DFT (r2SCAN) run on 15R-ZnS (11-20) surface, film thickness 5.7 Å finished: average nearest-neighbor distance = 2.271 Å, separation of the film's two opposite outermost atomic planes = 4.065 Å, separation of the closest pair of atoms = 2.239 Å
DFT (r2SCAN) run on CoZrScSi2 (010) surface (space group C2/m), film thickness 7.7 Å finished: average nearest-neighbor distance = 2.414 Å, separation of the film's two opposite outermost atomic planes = 6.461 Å, separation of the closest pair of atoms = 2.152 Å
DFT (r2SCAN) run on CaLa2Pt2PdSn3 (space group Amm2), (010) surface, 13.1 Å film finished: average nearest-neighbor distance = 2.855 Å, separation of the film's two opposite outermost atomic planes = 11.68 Å, separation of the closest pair of atoms = 2.723 Å
DFT-PBEsol run on PtIr2Fe (100) surface (space group I-4m2), film thickness 5.7 Å finished: average nearest-neighbor distance = 2.610 Å, separation of the film's two opposite outermost atomic planes = 3.730 Å, separation of the closest pair of atoms = 2.577 Å